First-principles data

When B-doped β-Ga2O3 (C2/m, 8.33% of Ga sites substituted, 3.2×10²¹ cm⁻³) (neutral dopant in a periodic supercell, site coordinated by 4 O, undoped r2SCAN lattice parameters, without SOC) is calculated with r2SCAN (remark: not checked against measurements), the valence-band shift ΔE_v relative to the undoped crystal, aligned at the host cores is -0.030 eV, the unfolded weight at the valence band edge E_v is 81 %, the fraction of the valence band edge state on boron is 0.0 %, the CBM shift upon doping, with host-core alignment is 0.127 eV, the spectral weight retained by the conduction band edge is 94 % and the boron character of the conduction band edge is 1.0 %.
We ran B2GP-PLYP-D3(BJ)//ωB97X-D3(BJ) on the gas-phase dissociation SiCl2(thf) → SiCl2 + THF (thf: tetrahydrofuran) (remark: not checked against measurements) and found that its BDE at 0 K is 0.84 eV.
We ran transition-state theory on r2SCAN+rVV10 on the reaction [C6H4N3]H* + Hf(NMe2)4 → [C6H4N3]Hf(NMe2)3* + HNMe2 (Hf(NMe2)4 = tetrakis(dimethylamido)hafnium) at a full inhibitor layer of benzotriazole (bound by benzotriazole → C6H5N3*; 2.0 per nm²) on pristine W(110) (A = 1.48 nm², P = 10 Pa) (remark: not checked against measurements; with estimated vibrations) and found that its base-10 logarithm of the per-site net rate in s⁻¹ at 150 °C, assuming no competing reactions is 3.9, its base-10 logarithm of the per-site net rate in s⁻¹ at 250 °C, assuming no competing reactions is 2.2 and its base-10 logarithm of the per-site net rate in s⁻¹ at 350 °C, assuming no competing reactions is 0.8.
We ran optB88-vdW//rev-vdW-DF2 on H2O* on Mo(321) (remark: the same calculation in rev-vdW-DF2 missed its lab check on binding energies) and found that its harmonic ΔG_ads at 200 °C, 10 Pa is 0.24 eV, its harmonic ΔG_ads at 300 °C, 10 Pa is 0.45 eV and its harmonic ΔG_ads at 400 °C, 10 Pa is 0.66 eV.
We ran PBEsol on rescaled r2SCAN geometries on carbon trapped by the aluminum vacancy in gold dialuminide (AuAl2) (space group Fm-3m, No. 225) (remark: not checked against measurements) and found that its log₁₀ c_v for 50% C trapping at 100 °C (c_v in vacancies per host atom) is -21.1, its log₁₀ c_v for 50% C trapping at 400 °C (c_v in vacancies per host atom) is -12.1 and its log₁₀ c_v for 50% C trapping at 800 °C (c_v in vacancies per host atom) is -8.0.
We ran HSE06 on r2SCAN geometries on a Ga atom (bonded to 5 O at 1.89 to 2.08 Å) in amorphous mixed oxide of indium, gallium and zinc in the atomic proportions 1:1:2 (quenched structure 2, no defects) (remark: such values missed their lab check; a learned potential made the glass) and found that its gallium-71 quadrupolar coupling C_Q is -11.5 MHz.
When the second transition state in the aqueous cleavage of the Si-N bond of Si(CH3)3-NHSiH3 (a cluster model of SiCN) by HF (3 further explicit waters, etchant at 1 mol/L, associative path; at this point: Si-N breaks) is calculated with ωB97M-V/SMD//B3LYP-D4, the Wiberg bond index of the Si–N bond to the leaving group is 0.22, the central Si atomic charge (IAO) is 1.54 e and the net atomic charge of the leaving N from IAO population analysis is -0.97 e.
We ran HSE06 on r2SCAN geometries on an O atom (bonded to 1 In, 1 Ga and 1 Zn; 3.46 Å from the defect) at an O vacancy holding two H (charge 0; as two H on metals; the missing O was bonded to 1 In, 1 Ga and 1 Zn; nearest metals Ga at 2.2 Å, Zn at 2.2 Å, In at 2.3 Å, Zn at 3.3 Å and Zn at 3.5 Å) in amorphous mixed oxide of indium, gallium and zinc in the atomic proportions 1:3:6 (remark: such values missed their lab check; a learned potential made the glass) and found that its oxygen-17 quadrupolar coupling C_Q is 5.56 MHz.
We ran HSE06 ΔSCF on r2SCAN+rVV10 geometries on a Mo atom (in Cl2HMoO; bonded to O, H and 2 Cl, and to Ge of the surface) of reacted MoO2Cl2 (split into Cl2HMoO (with H from the slab, on Ge) and O (on Si)) on Si0.5Ge0.5(100)-(2×1), with one H on each dimer atom (coverage 0.82 per nm²) (remark: not checked against measurements; one random arrangement of the alloy; other products may be lower; less sure, as electrons probably drifted into a level that the hole pulls down; less sure for a transition metal in a compound) and found that its Mo 3d5/2 binding energy shift with respect to Mo bound to 2 O and 2 Cl atoms in gaseous MoO2Cl2 is -4.62 eV.
We ran r2SCAN ΔSCF on r2SCAN+rVV10 geometries on an F atom (bonded to Ga of the surface; accepting an H bond from O) of reacted NF3 (split into FNO (with O from the slab, with no bond to the surface), F (on Ga and Zn) and F (on Ga)) on InGaZnO4 (amorphous, 6.9 surface OH per nm²) (adsorbed at a surface density of 0.86 × 10¹⁴ per cm²) (remark: not checked against measurements; one small patch, and a learned potential made the glass; the surface is metastable, as it has a lower form; other products may be lower) and found that its F 1s BE shift (reference: F attached to N in NF3 vapor) is -5.62 eV, its initial-state part of BE(F 1s) − BE(1s of N-bonded F in NF3 gas) is -4.08 eV and its final-state effect on the F 1s core-electron binding energy shift from F bonded to N in gaseous NF3 is -1.54 eV.
We ran r2SCAN-D4//ωB97X-D3(BJ) on the gas-phase dissociative ionization e⁻ + NiCl2(py) → NiCl(py)⁺ + Cl + 2 e⁻ (py: pyridine) (remark: not checked against measurements) and found that its 0 K thermochemical threshold energy is 10.75 eV.
We ran LDA on r2SCAN+rVV10 geometries on a freestanding ZrO2 membrane with (101) faces and 5 cation layers, derived from the centrosymmetric Pbcn polymorph (Miller indices referred to a 5.0 × 5.6 × 5.2 Å cell, clean surface) (remark: not checked against measurements) and found that its parent-crystal ΔE vs. bulk monoclinic (P21/c) is 198.1 meV per cation.
We ran scalar-relativistic MP2 on the Co–Bi pair (neutral atoms, isolated) (lowest state identified, spin-unrestricted SCF) (remark: less sure, as one determinant describes the pair poorly; unlike r2SCAN's) and found that its N↑ − N↓ at 1.8 Å separation is 4 and its N↑ − N↓ at 2 Å separation is 4.
When HfCl4 adsorbed on a full inhibitor layer of benzoic acid (bound by PhCOOH + NH2* → C7H5O2* + NH3; 4.3 per nm²) on a-Si3N4 with an areal density of 4.3 per nm² for NH2 and 4.3 per nm² for NH (A = 1.16 nm² per cell) is calculated with transition-state theory on ωB97M-V//r2SCAN+rVV10 (remark: not checked against measurements; one patch of a glass that a learned potential made; the slab has a lower form; with estimated vibrations), the base-10 logarithm of the rate constant for desorption of the intact molecule in s⁻¹ at 150 °C is 12.0 and the base-10 logarithm of the rate constant for desorption of the intact molecule in s⁻¹ at 250 °C is 12.9.
We ran r2SCAN+rVV10 on the etch step *GaCl + *N + HF(g) + HF(g) → *GaCl-F + *N-H + HF(g) (HF splitting its H-F bond over GaCl and N, with a second HF as the proton's relay) on GaN(0001), with three Cl for every four top Ga atoms (reactant-state bonds at one N centre: r(N–Ga) = 1.93/1.94/1.95/1.98 Å, cell area = 1.05 nm²) (remark: not checked against measurements; a better way to the gas may need less; other bonds change too; the polar slab has an unscreened field; the product isn't quite the equation's) and found that its energy to desorb the gaseous product is 0.21 eV.
We ran r2SCAN-D4//ωB97X-D3(BJ) on gaseous Ru(OAc) (name: (acetato)ruthenium) and found that its relative electronic energy of the doublet state (quartet = 0) is 0.40 eV.
When the gas-phase dissociative ionization e⁻ + EtPO3H2 → CH3CH2P(O)OH⁺ + OH + 2 e⁻ (parent molecule: ethylphosphonic acid) is calculated with r2SCAN-D4//ωB97X-D3(BJ) (remark: not checked against measurements), the 0 K thermochemical threshold energy is 12.28 eV.
We ran rev-vdW-DF2 on EtI adsorbed on bare Co(0001) (coverage 1.19 per nm², reacted: split into C2H5 (on Co) and I (on Co), 1 I-C bond opened) (remark: the same calculation in r2SCAN+rVV10 missed its lab check; other products may be lower) and found that its energy change on reactive adsorption of the gas-phase molecule (negative if exothermic) is -2.32 eV.
When vanadium replacing Hf in ferroelectric orthorhombic hafnium(IV) oxide is calculated with r2SCAN, the Bader charge of the V atom in charge state +1 is 2.37 e, the Bader charge of the V atom in charge state 0 is 2.19 e, the Bader charge of the V atom in charge state -1 is 1.96 e and the Bader charge of the V atom in charge state -2 is 1.56 e.
When the etch step (*Ge)2SiCl2 + HCl(g) → (*Ge)SiCl3 + *GeH (HCl breaking the Si-Ge back bond; once the site has reacted with 1 Cl2; Ge in place of three of the site's Si neighbours) on Si(100)(2×1)-Cl, one Cl atop each dimer atom (surface area of 1.18 nm² per cell) is calculated with r2SCAN+rVV10 (remark: this method missed its lab check on barriers; a lower path may exist; includes the strain of a crowded layer), the reaction barrier with respect to the adsorbed reactant is 1.76 eV, the transition state energy with respect to the separated reactants is 1.59 eV, the activation barrier in the reverse direction is 1.70 eV and the overall barrier height, max(E_j − E_i) for state j after state i is 1.76 eV.
We ran r2SCAN on an O vacancy near the interface of amorphous Al2O3 on bixbyite In2O3(001) (4.7 Å into the bixbyite In2O3 from interface 1, total charge +2, reaction: H in the O vacancy + H on a nearby anion → the vacancy + H2) (remark: one path at one site in one model; the H2 is bound to the site; the end is hardly a minimum; not checked against measurements) and found that its energy of the transition state relative to the final state is 0.02 eV and its reaction energy ΔE_r (E_FS − E_IS) is 0.83 eV.
When the reaction O-H* + MoCl5 → O-MoCl4* + HCl at a full inhibitor layer of 1-octanethiol (bound by OctSH + OH* → C8H17S* + H2O; 4.5 per nm²), less one molecule per cell, on a-Al2O3 with an OH site density of 7.2 sites/nm² (A = 1.11 nm² per cell) is calculated with r2SCAN+rVV10 (remark: not checked against measurements; one patch of a glass that a learned potential made; the slab has a lower form), the ΔE_r for non-interacting reactants going to non-interacting products is 0.85 eV.
When adsorbed Ta(HCl)(NH)Cl3 on ε-TaN(10-11) (N termination) is calculated with r2SCAN+rVV10//rev-vdW-DF2 (remark: the same calculation in rev-vdW-DF2 missed its lab check; some starts fell apart, so it may be short-lived), the formation energy relative to Ta(s), HCl(g), NH3(g) and H2(g) is -7.55 eV.
When polar orthorhombic (Pca21) ZrO2 with Mg on 3.12% of the cation sites and Ta on 6.25% of the cation sites (relaxed lattice parameters and positions (zero stress), one Zr29Ta2MgO64 SQS, no configurational averaging) is calculated with LDA (remark: not checked against measurements), the mean high-frequency relative permittivity is 5.50.